Computed values

[optB88-vdW//rev-vdW-DF2] SiH2I2(ads) → SiHI2(ads) + H(ads) on Si-terminated PtSi(011), axes b < a < c, at an F precoverage of 5.1 nm⁻², slab area 1.58 × 10⁻¹⁴ cm² per cell (remark: not checked against measurements; it may split as it lands): reaction energy for separately adsorbed reactants and products = 0.03 eV
[r2SCAN + defect scattering theory] HfAl in No. 63, Cl at a vacancy of Al near Al on Hf's site (remark: not checked against measurements): isotropic average of the dilute-limit defect resistivity per at.% = 53.1 μΩ cm per at.%, residual resistivity increase per at.% of defects along [100], dilute limit = 23.5 μΩ cm per at.%, dilute-limit defect resistivity per at.% for current along b = 68.7 μΩ cm per at.%, residual resistivity increase per at.% of defects along [001], dilute limit = 67.2 μΩ cm per at.%
[rev-vdW-DF2//r2SCAN+rVV10] alpha-cristobalite SiO2 (101) surface bearing 4.9 F per square nanometre, ligand transfer F* + Htfac → tfac* + HF (tfac = trifluoroacetylacetonate), which hands tfac to a top Si atom (originally bonded to 3 O and 1 F), periodic surface cell, 1.63 nm² in area (remark: r2SCAN+rVV10 missed its lab check on barriers): energy barrier from the adsorbed state = 1.32 eV, apparent activation barrier relative to the separated reactants = 0.87 eV, transition-state energy relative to the adsorbed products = 0.02 eV
[r2SCAN] amorphous In-Zn oxide (In:Zn = 2:1), O atom (bonded to 3 In and 1 Zn at 2.10 to 2.20 Å), defect-free, quenched sample 3 (remark: such values missed their lab check; a learned potential made the glass): ¹⁷O C_Q = -2.63 MHz, asymmetry parameter of the nuclear quadrupole interaction = 0.56